intermetallic TiCo7 (P-6m2) by EAM (force field) => atomic volume 11.9 Å³ per atom
hafnium titanium molybdenum carbide HfTi3MoC5 (R3m) by OFR2 => atomic volume 10.6 Å³ per atom
cadmium mercury telluride Cd6HgTe7 (R3m) by MACE-MPA-0 (machine-learned potential) => atomic volume 36.9 Å³ per atom
Al8C2S7O (Cm), (010)-plane biaxial strain: -0.75% by MACE-MPA-0 (machine-learned potential) => atomic volume 18.8 Å³ per atom
W2Au (C2/m) by HISS => atomic volume 16.3 Å³ per atom
Mg4ZnSeTe4 (Cm), (001)-plane biaxial strain: +2.25% by HSE => atomic volume 31.8 Å³ per atom
Cd2Hg2SSe3 (R3m) by PET-MAD-S 1.6 (machine-learned potential) => atomic volume 28.4 Å³ per atom
Sc4S2TeSeCl4 (Cm) by PET-OMat-S+D3(BJ) (machine-learned potential) => atomic volume 24.2 Å³ per atom